Simulation summary

Within r2SCAN+rVV10, Ga atom occupying the B lattice site of a freestanding h-BN single layer (remark: depends on the cell's size; a lower bound, as the guest's own compounds aren't counted; not checked against measurements) is found to have a ΔH_f(q = 0), B-rich, Ga referenced to its elemental solid of 4.28 eV and a ΔH_f(q = 0), N-rich, Ga referenced to its elemental solid of 1.59 eV. the reaction RhCp(CO)2(g) + 5 (CH3)2NNH2(g) → Rh(s) + 5 CH3NCH2(g) + 5 HCN(g) + 2 CO(g) + 15/2 H2(g) was studied in ωB97M-V with measured sublimation enthalpies (remark: this method missed its lab check), where its Δ_rH(298 K) equals 6.60 eV. RhSn4 in I4_1/acd, no. 142 (r²SCAN geometry) was studied in r2SCAN+SOC, where its G/A (ballistic) across (001) equals 0.265 ×10¹⁵ S/m², its G/A (ballistic) across (100) equals 0.315 ×10¹⁵ S/m², its G/A (ballistic) across (110) equals 0.327 ×10¹⁵ S/m², its G/A (ballistic) across (101) equals 0.320 ×10¹⁵ S/m² and its G/A (ballistic) across (111) equals 0.329 ×10¹⁵ S/m². gas-phase BCl2(OH) fragmenting into BCl(OH) and atomic chlorine was studied in CCSD(T)//ωB97X-D3(BJ) (remark: not checked against measurements), where its bond dissociation energy at 0 K equals 5.11 eV. Within r2SCAN on r2SCAN+rVV10 geometries, a Si atom (bonded to N and 3 C) of intact adsorbed SiMe3(NMe2) on bare Cu(111) surface (surface concentration Γ = 1.14 nm⁻²) is found to have a ground-state partial charge on Si from Bader analysis of 2.85 e. Within r2SCAN, W incorporated on the In sublattice paired with Li incorporated on the Zn sublattice in InGaZnO4 in P2/m, no. 10 (cation-ordered phase, lowest-total-energy configuration at each defect charge) (remark: its two charges lie on unlike sites or axes; not checked against measurements) is found to have a (+2/+1) double donor level above the valence band of 1.47 eV, a pressure coefficient of the energy separation from the VBM up to the (+2/+1) level of -39 meV/GPa and a pressure coefficient of the energy separation from the (+2/+1) level up to the CBM of 59 meV/GPa. Within rev-vdW-DF2 on r2SCAN+rVV10 geometries, one Co atom on an ideal, vacancy-free GaSe ML membrane (freestanding) (remark: not checked against measurements; a trap on the path costs more to leave) is found to have a ΔE‡ for passage through the sheet, relative to the landing site of 0.01 eV. Within ωB97M-V//r2SCAN+rVV10, SiH2(NHtBu)2 adsorbed on α-cristobalite SiO2(101) with 4.9 single silanols per nm² (molecularly adsorbed at 0.61 per nm²) (remark: the same calculation in r2SCAN+rVV10 missed its lab check) is found to have an adsorption energy, negative when adsorption is favourable of -1.11 eV. gaseous IrOCl (name: chlorooxoiridium) was studied in binary-encounter-Bethe (BEB) theory on Hartree-Fock orbitals with an ωB97M-V threshold (remark: not checked against measurements; Hartree-Fock's electronic state may differ from DFT's), where its electron-impact TICS at 100 eV equals 8.74 Å², its electron-impact TICS at 200 eV equals 7.24 Å², its electron-impact TICS at 500 eV equals 4.41 Å² and its electron-impact TICS at 1000 eV equals 2.71 Å². Within r2SCAN, an O dangling bond (backed by one Si) near the interface of SiO2 on Si0.5Ge0.5(001) strained to Si (z = 5.5 Å into amorphous SiO2, with z = 0 at interface 1) (remark: one site in one model; shallow levels aren't counted; a metastable neutral radical may be missing) is found to have a charge state stable throughout the band gap of Si0.5Ge0.5 of -1 e. Within RPBE on r2SCAN+rVV10 geometries, one In atom on free-standing pristine monolayer 1T-TiS2 (remark: not checked against measurements; assumes that the spin changes freely) is found to have a ΔE‡ for passage through the sheet, relative to the landing site of 4.47 eV. Within PBE0-D3(BJ), the gas-phase reaction Zr(MeCp)H3 → Zr(MeCp)H2 + H (remark: not checked against measurements) is found to have a bond dissociation enthalpy at 298 K of 295.2 kJ mol⁻¹ and an entropy of reaction, ΔS_rxn (T = 298 K, P = 1 bar) of 124 J/(mol K). interstitial O at the (131) twin boundary in C54 TiSi2 (most stable interstitial site, one solute atom per 0.73 nm², with a the shortest axis and c the longest) was studied in r2SCAN (remark: not checked against measurements), where its segregation energy referenced to an interstitial site in bulk TiSi2 (negative values favor segregation) equals -1.13 eV. gaseous SbOF2 (name: difluorooxoantimony) was studied in B2GP-PLYP-D3(BJ)//ωB97X-D3(BJ) (remark: not checked against measurements), where its vertical IP equals 11.71 eV, its vertical electron affinity equals 3.57 eV, its electron affinity E(optimized neutral) − E(optimized anion) equals 3.96 eV and its vertical photodetachment energy of the anion equals 4.35 eV. Sn adatom on free-standing 1H-MoS2 monolayer with a θ = 21.8° 5-7 tilt GB featuring S-S bonds (at the energy maximum along the penetration reaction coordinate) was studied in r2SCAN+rVV10 (remark: the top is a crossing of two electronic states), where its perpendicular distance from the mid-plane of the sheet equals 1.46 Å, its Sn Bader charge equals 1.05 e, its Hirshfeld-partitioned spin magnetization on Sn equals 0.30 Bohr magnetons, its total magnetization equals 2 Bohr magnetons, its minimum Sn–S distance equals 2.38 Å and its minimum Sn–Mo distance equals 2.83 Å. Within optB88-vdW//rev-vdW-DF2, the reaction Ta(N(CH3)2)5(g) + 2 SiH3CH3(g) → TaSi2(s) + 5 HCN(g) + 9/2 H2(g) + 7 CH4(g) (remark: this method missed its lab check, putting depositions too far uphill) is found to have a reaction energy (electronic) of 5.58 eV, a reaction free energy ΔG(T = 200 °C, p_i = 1 bar for each gas) of -4.61 eV, a reaction free energy ΔG(T = 300 °C, p_i = 1 bar for each gas) of -6.46 eV and a reaction free energy ΔG(T = 400 °C, p_i = 1 bar for each gas) of -8.31 eV. Within PBE0-D3(BJ), the gas-phase reaction BBr3(SMe2) → BBr3 + Me2S (remark: this method missed its lab check) is found to have a bond dissociation enthalpy at 298 K of 90.0 kJ mol⁻¹ and an entropy of reaction, ΔS_rxn (T = 298 K, P = 1 bar) of 166 J/(mol K). A Hf atom (in C11H13Hf; bonded to 11 C, and to O of the surface) of the adsorbed product of the step O-H* + HfCp2Me2 → O-Hf(C5H5)2Me* + CH4 on (-111)-oriented monoclinic HfO2 after surface hydroxylation (2.3 × 10¹⁴ terminal and 2.3 × 10¹⁴ bridging OH groups/cm²) (surface concentration Γ = 0.76 nm⁻²) was studied in r2SCAN+rVV10 (remark: the product may have lower forms), where its shortest Hf-C bond distance equals 2.27 Å, its d_max(Hf–C) equals 2.56 Å, its hafnium–oxygen bond distance to the surface equals 1.94 Å and its vertical distance above the highest heavy atom of the adsorbate-free surface equals 1.8 Å. a single Cu adatom on bare Si(100), with buckled dimers (p(2×2)) was studied in rev-vdW-DF2 (remark: the same calculation in r2SCAN+rVV10 missed its lab check on barriers; the adatom is metastable, as it's lower once it enters or rearranges the surface; it may sink or react before it hops), where its surface migration energy by the hopping mechanism, easiest direction equals 0.414 eV and its E_d (hopping, second easiest direction) equals 0.769 eV. Within ωB97M-V/SMD//B3LYP-D4, the cleavage of the Si–Ge bond by aqueous HF2⁻ in the SiH2(OH)-Ge(GeH3)3 cluster model of SiGe (3 additional explicit H₂O, etchant at 1 mol L⁻¹, associative reaction path) (remark: this method missed its lab check; ωB97M-V's barriers for Ge and SiGe are far above those from measured etch rates) is found to have a Δ‡G at 25 °C (greatest increase from the reactants or any preceding local minimum) of 50.9 kJ mol⁻¹, a log10 of the Eyring rate constant per bond (s⁻¹) at 25 °C and 1 M etchant of 3.9 and a per-bond log_10(k_TST/L mol⁻¹ s⁻¹) at 25 °C in the dilute limit of 3.9. an isolated system of one neutral gallium atom and one neutral arsenic atom (pair energy minus the sum of the isolated-atom energies, lowest state found) was studied in scalar-relativistic PBE0 (remark: not checked against measurements), where its interatomic potential at 1.2 Å equals 40.18 eV, its interatomic potential at 1.3 Å equals 25.29 eV, its interatomic potential at 1.4 Å equals 15.66 eV, its interatomic potential at 1.5 Å equals 9.349 eV, its interatomic potential at 1.6 Å equals 5.216 eV and its interatomic potential at 1.8 Å equals 0.879 eV. Within HSE06-D3(BJ)//r2SCAN+rVV10, the reaction O-H* + MoCl5 → O-MoCl4* + HCl at a full inhibitor layer of hexanethiol (bound by HexSH + OH* → C6H13S* + H2O; 4.5 per nm²) on a-Al2O3 (7.2 OH/nm²) (in-plane cell area 1.11 nm²) (remark: not checked against measurements; one patch of a glass that a learned potential made; the slab has a lower form) is found to have a ΔE_rxn (separated reactants → separated products) of 0.19 eV. Within r2SCAN-D4//ωB97X-D3(BJ), the gas-phase addition MoO2(acac)2 + HCl → MoO(acac)2(OH)Cl (acac: acetylacetonate) (remark: not checked against measurements; part of the path wasn't followed, so the barrier may be higher) is found to have an enthalpy of activation at 298 K (singlet pathway, from separated reactants) of 48.2 kJ mol⁻¹. the electron-attachment-induced fragmentation of vapor-phase ZnF(OH) into Zn(OH)⁻ and neutral F was studied in B2GP-PLYP-D3(BJ)//ωB97X-D3(BJ) (remark: not checked against measurements), where its thermochemical threshold at 0 K equals 3.71 eV. Within r2SCAN, CaCoSi in P4/nmm, no. 129 (r²SCAN geometry) (remark: without dispersion, so weakly bound layers or chains may lie too far apart) is found to have a resistivity–mean free path product for transport along a, constant-λ approximation of 18.2 ×10⁻¹⁶ Ω m², a ρ₀λ product along c (constant mean free path approximation) of 14.1 ×10⁻¹⁶ Ω m² and a product of bulk resistivity and electron mean free path ρ_0λ (constant λ, conductivity averaged over directions) of 16.6 ×10⁻¹⁶ Ω m². Within PBE0-D3(BJ)//ωB97X-D3(BJ), the electron-attachment-induced fragmentation of vapor-phase ZrHCl2 into ZrHCl⁻ and neutral Cl (remark: not checked against measurements) is found to have a thermochemical threshold at 0 K of 4.34 eV. the gas-phase reaction [ScCl3]2 → 2 ScCl3 was studied in a collision-limit estimate on ωB97M(2)//PBE0-D3(BJ) (remark: not checked against measurements), where its upper limit of log10 k∞ (k∞ in s⁻¹) at 200 °C equals -4.4, its upper limit of log10 k∞ (k∞ in s⁻¹) at 300 °C equals -0.4 and its upper limit of log10 k∞ (k∞ in s⁻¹) at 400 °C equals 2.4. the aqueous cleavage of the Si-F bond of SiH2(SiH3)-F (a cluster model of silicon after a halogen's etch) by water (helped by HF) (3 further explicit waters, etchant at 1 mol/L, associative path) was studied in PBE0-D3(BJ)/SMD//B3LYP-D4 (remark: this method missed its lab check; no saddle was found, so a constrained structure stands in for it), where its Gibbs free energy of the first transition state (Si-O bond formation) relative to the separated reactants at 25 °C equals 39.4 kJ mol⁻¹. Fe incorporated on the W sublattice in tungstenite (WS2) in P6_3/mmc, no. 194 (Δμ_i = 0 for all elements, relative to the elemental phases) was studied in rev-vdW-DF2 with HSE06 band edges (remark: not checked against measurements), where its formation energy ΔE_f with the Fermi level at the center of the bandgap equals 2.97 eV and its favored charge state for the Fermi level at the gap center equals 0.00 e. the elementary step CH2* → CH* + H* on Si-terminated MoSi2(10-11) (hexagonal phase) was studied in r2SCAN+rVV10//rev-vdW-DF2 (remark: the same calculation in rev-vdW-DF2 missed its lab check), where its activation barrier relative to the adsorbed reactant equals 0.92 eV. Within r2SCAN ΔSCF on r2SCAN+rVV10 geometries, a surface O atom (bonded to H and 2 La, and to Hf of the adsorbate; level with the adsorbate-free surface's top heavy atom) beside the adsorbed product of the step O-H* + O-Hf(NEtMe)3* → (O)2Hf(NEtMe)2* + HNEtMe (earlier: Hf(NEtMe)4 binds at O-H and loses NEtMe as HNEtMe) on hydroxyl-terminated hexagonal La2O3(0001) with a surface OH density of 10.0 nm⁻² (surface concentration Γ = 0.83 nm⁻²) (remark: its lab check passed, but had no case like this; one of several forms of this termination; the surface is metastable, as it has a lower form; the product may have lower forms; a little less sure, as it converged slowly) is found to have a binding energy E_b of the oxygen 1s level with respect to the vacuum level of the surface without adsorbates (calibrated to one measured line) of 534.92 eV. Within PBEsol on r2SCAN+rVV10 geometries, rocksalt MgO with 2 Mg replaced by Ba in a supercell of 16 formula units (one quasi-random cell, stress-free, space group Fmm2, pseudocubic axes a ≤ b ≤ c) (remark: this method missed its lab check; the rock-salt cell is partly reconstructed) is found to have an electronic dielectric constant along a of 3.53, an optical dielectric constant along the b axis of 3.62 and a high-frequency dielectric constant along c of 3.62.